Computed values

At the rev-vdW-DF2 level, the band of the antisymmetric N-C stretch of CH3 bonded to N (mixed with the rock of CH3 bonded to N; the lower in wavenumber of 2 such; one mode per cell) at the reacting site before the step O-Hf(C5H5)(NMe2)2* → O-HfH(C5H5)(NMe2)* + MeN=CH2 (earlier: HfCp(NMe2)3 binds at O-H and loses NMe2 as HNMe2) on Q³ α-cristobalite SiO₂(101) surface (4.9 SiOH nm⁻²) (simulation cell of 1.6 nm²) (remark: not checked against measurements) shows an infrared intensity per cell for polarization perpendicular to the surface of 0.7 km/mol. According to optB88-vdW on rev-vdW-DF2 geometries, an ordered monolayer of the thiol C11H25NS (R-SH → RS* + ½ H2, R = 11-aminoundecyl) on clean Co(0001) (remark: this kind of calculation missed its lab check) has a surface coverage that minimizes the energy per molecule (out of 3.81, 4.76 and 5.44) of 4.76 molecules/nm². According to RPBE//rev-vdW-DF2, the reaction Al(N(CH3)2)2* + ZrCpCl3* → Al(N(CH3)2)2Cl* + ZrCpCl2* on Al-terminated D023-ZrAl3(110) has a ΔE‡ from the separately adsorbed reactants of 0.54 eV. At the HSE06 ΔSCF on r²SCAN geometries level, an O atom (neighbours Ga at 1.82 Å (which has 5 O), Ga at 1.92 Å (5 O), Ga at 1.98 Å (5 O); 2.2 Å from the defect) at an O vacancy (charge 0; the missing O was bonded to 3 Ga; nearest metals Ga at 1.4 Å, Ga at 1.5 Å, Ga at 2.8 Å, Ga at 3.2 Å and Ga at 3.3 Å) in amorphous Ga₂O₃ (remark: not checked against measurements; a learned potential made the glass) shows an O 1s BE shift vs. mean O BE of the defect-free film of 0.41 eV. At the r²SCAN+rVV10//rev-vdW-DF2 level, the surface reaction AlH₃Cl(ads) + NiCl(ads) → AlH₂Cl(ads) + NiHCl(ads) on Al-terminated Ni₂Al₃(10-11) (remark: the same calculation in rev-vdW-DF2 missed its lab check) shows a ΔE‡ from the separately adsorbed reactants of 0.63 eV. At the r2SCAN level, a Ga atom (with a share of the trapped electrons; neighbours O at 1.84, 1.92 and 1.95 Å; nearest metal In at 2.67 Å; 3.8 Å from the defect) at interstitial H (charge -1; as a hydroxyl; nearest metals In at 2.5 Å, In at 2.5 Å, Zn at 2.9 Å, In at 2.9 Å and Zn at 3.0 Å) in amorphous 2:1:3 indium-gallium-zinc oxide (remark: such values missed their lab check; a learned potential made the glass; metals trap two of the electrons, and in HSE06 such forms are almost never as stable as charge +1; includes a lasting rearrangement of the glass; the sign means little, as η is near 1) shows a ⁷¹Ga QCC (C_Q) of -14.4 MHz and an electric field gradient asymmetry parameter of 0.99. According to optB88-vdW//rev-vdW-DF2, the reaction CH* → C* + H* on Al-terminated Al3Ti(110) precovered with 10.7 C per nm² (1.4 nm² cell) (remark: the same calculation in rev-vdW-DF2 missed its lab check on clean surfaces' barriers; the layer has a lower arrangement that the search missed; the surface itself rearranges; counts from the reactant's rearranged layer; may include a further rebuilding of the surface) has an E_TS(covered) − E_TS(clean), both relative to the gas phase of -0.16 eV. At the r2SCAN level, an Ag dopant on a Zn site neighboring a S dopant on an O site in wurtzite zinc monoxide (almost C_3v-symmetric defect with charge 0) shows an average S–Zn bond length over 3 bonds to the defect S of 2.257 Å and a net μ_spin of 1 μ_B. At the r²SCAN on r²SCAN+rVV10 geometries level, a C atom (in CH3; bonded to 3 H, and to Ga of the surface) of reacted AlMe2Cl (split into CH3AlCl (on Ga and N) and CH3 (on Ga)) on pristine GaN(10-10) (at a coverage of 1.01/nm²) (remark: other products may be lower) shows a ground-state QTAIM charge of C of -0.42 e, a Bader atomic charge q(C) in the core-hole final state, hole charge counted of -1.24 e and a gain in QTAIM electron population of the adsorbate due to the core hole (exaggerates the charge transfer) of 0.38. At the ωB97M-V//r²SCAN+rVV10 level, the etch step (*N)SiF3 + HF(g) + HF(g) → *NH + HF(g) + SiF4(g) (HF breaking the last Si-N back bond, with a second HF as the proton's relay; once the site has reacted with 2 HF; the site also has a dative bond) on β-Si₃N₄ (0001) slab with 6.0 surface NH₂ and 6.0 surface NH per square nanometer (cell area 1.50 nm²) (remark: r2SCAN+rVV10 missed its lab check on barriers; a higher saddle may lie on the way; a lower path may exist; the reference surface relaxed to a lower form; the saddle covers only a later part of the step) shows an E_TS − E_separated reactants of 0.51 eV. According to G0W0@ωB97X-D3(BJ)//ωB97X-D3(BJ), gaseous Mo(CO)4(NMe3) (name: tetracarbonyl(trimethylamine)molybdenum) (remark: not checked against measurements) has a binding energy of occupied level 13, counted from the highest, with levels of like energy grouped of 17.3 eV, a binding energy of occupied level 14, counted from the highest, with levels of like energy grouped of 17.5 eV, a binding energy of occupied level 15, counted from the highest, with levels of like energy grouped of 18.2 eV, a binding energy of occupied level 16, counted from the highest, with levels of like energy grouped of 18.5 eV, a binding energy of occupied level 17, counted from the highest, with levels of like energy grouped of 21.0 eV and a binding energy of occupied level 18, counted from the highest, with levels of like energy grouped of 24.1 eV. At the r2SCAN level, Fe replacing In near the interface of an amorphous HfO₂ layer on amorphous In₃GaZn₂O₈ (0.7 Å from interface 2 in a-In₃GaZn₂O₈, coordinated by 6 O) (remark: one site in one model; includes a wider rearrangement of the stack) shows a defect effective U parameter centered on charge state 0 of 1.20 eV. According to rev-vdW-DF2, substitutional Sc at a lattice site 0.7 Å below the stepped Mo(321) surface (remark: this method missed its lab check on pure metals) has a substitution energy of Sc for Mo relative to bulk Sc and bulk Mo of -1.15 eV and an energy of segregation from the corresponding site 4.0 Å deep to this site (negative if favorable) of -0.97 eV. According to RPBE//rev-vdW-DF2, the reaction acac* + N2H4* → Hacac* + NH2NH* on Ir(100) (Hacac: acetylacetone (enol), acac: acetylacetonate) (remark: not checked against measurements) has a reaction energy with each species adsorbed separately of -0.09 eV. According to DD-PBE0 on r²SCAN geometries, an extra Sc atom in organosilicate glass (SiCOH) with one methyl group to three Si (charge +2, Fermi level at mid-gap, mean over cells' lowest sites) (remark: not checked against measurements; the glass is a bond-switching model) has an incorporation energy relative to an isolated Sc atom of -4.09 eV. According to r²SCAN+rVV10, a shorted capacitor of wurtzite Al0.67Sc0.33N (0001) between Ti-ended TiN(111) electrodes (8 cation planes thick, ordered alloy with zigzag chains of the rarer cation, rock-salt TiN strained to fit the film, abrupt single-domain model, with Pt in place of the metal of the electrode's first plane at its top interface, polarized away from the top interface, at the interface that the polarization points toward) (remark: not checked against measurements; the electrode is strained by up to 5.6%; an electrode reconstructed) has an interplanar distance from the film's interfacial cation layer to the nearest electrode plane of 2.60 Å, a rumpling of the electrode's first atomic plane of 0.22 Å, a Bader charge per unit area of the electrode half nearer the interface of 0.49 e/nm², an average net Bader charge of the outermost N in the film of -2.23 e and a maximum height of the film's N atoms above its outermost cation plane of -0.49 Å. At the r2SCAN level, an O atom (bonded to 2 In, 1 Ga and 1 Zn; 2.54 Å from the defect) at an O vacancy (charge 0; the missing O was bonded to 1 In and 2 Ga; nearest metals In at 1.6 Å, Ga at 1.7 Å, Ga at 2.2 Å, Zn at 3.4 Å and Zn at 3.5 Å) in amorphous In-Ga-Zn oxide (In:Ga:Zn = 2:1:1) (remark: not checked against measurements; a learned potential made the glass; with the core hole its sign may differ) shows an initial-state O 1s core-level binding energy shift relative to the O average in the defect-free film of 0.17 eV and an initial-state contribution to the O 1s binding energy shift, referenced to the same atom with no defect present of 0.09 eV. According to r²SCAN+rVV10, a gain peak (mostly the rock of CH3 bonded to N; the higher in wavenumber of 2 such) in the infrared difference spectrum (after less before, reacting groups only, field normal to the surface, 20 cm-1 line width) of the step SiMe3(NMe2) → SiMe3* + NMe2* on clean h-La₂O₃(0001) surface (simulation cell of 1.2 nm²) (remark: such values missed their lab check in r2SCAN+rVV10; the product may have lower forms) has a harmonic frequency of 1191 1/cm. At the DD-PBE0 on HSE06 geometries level, a N dopant on an O site neighboring the Mg vacancy in rocksalt magnesium monoxide (charge +1, spin 1, about Cs symmetry, nucleus: O with 5 Mg at 2.00 to 2.07 Å, 2.97 Å from the atom with the most spin) shows an isotropic ¹⁷O hyperfine constant A_iso of -2.07 MHz, a uniaxial hyperfine constant b of the oxygen-17 nucleus (A∥ = a + 2b) of -1.30 MHz, a ¹⁷O quadrupole coupling constant of 1.07 MHz and a ∫(ρ↑ − ρ↓) dV over the atom's Voronoi cell of 0.011 electrons. According to r²SCAN+rVV10, the ligand transfer O* + CF4 → O-CF3* + F*, which hands F to a top Ti atom (originally bonded to 5 O) on clean (101) surface of anatase TiO₂ (cell area 1.55 nm²) (remark: not checked against measurements) has a ΔE‡ relative to the adsorbed state of 2.38 eV, an E_TS − E_separated reactants of 2.06 eV, a reverse barrier of 3.43 eV and an overall activation barrier (maximum energy increase from any state to a subsequent one) of 2.38 eV. According to B3LYP-D4/C-PCM, the aqueous cleavage of the Si-Si bond of Si(SiH3)F2-SiH3 (a cluster model of silicon) by OH⁻ (1 further explicit water, etchant at 1 mol/L, associative path) (remark: this method missed its lab check; with so few waters the barrier may be far off) has a Gibbs free energy at 25 °C of the upper point relative to the lower point (points taken from the ωB97M-V barrier) of 48.3 kJ/mol. According to r²SCAN+rVV10, the reaction W-O + NH3 → W-NH2 + H-O of one molecule with one W-O bond in a-WO₃ (before gas exposure, at one 1.94 Å bond chosen for a low TS, where the attacked W is 5-fold coordinated by O and the leaving O is 2-fold coordinated by W with a bond angle of 105°) (remark: a learned potential made the glass; its cells are open ones, with large voids) has a net charge on the attacked W by Bader partitioning of 3.01 e and an AIM charge on the departing oxygen atom of -1.04 e. According to r2SCAN, an Y dopant on a Ta site in TaSi₂ (tantalum disilicide) in P6₂22, No. 180 (chemical-potential range limited by precipitation of the pure elements or by vacancies forming spontaneously, without other compounds as competing phases) (remark: not checked against measurements) has an Y impurity formation energy in the Ta-rich limit, referenced to bulk Y of 1.66 eV and an Y impurity formation energy in the Si-rich limit, referenced to bulk Y of 0.28 eV. According to detailed balance with unit sticking on optB88-vdW//rev-vdW-DF2, MoH2Cp2 adsorbed on Mo/Si-terminated tetragonal MoSi2(110) (remark: the same calculation in rev-vdW-DF2 missed its lab check on binding energies) has a log10 of the rate constant for desorption in s⁻¹ at 200 °C of -12.9, a log10 of the rate constant for desorption in s⁻¹ at 300 °C of -7.6 and a log10 of the rate constant for desorption in s⁻¹ at 400 °C of -4.0.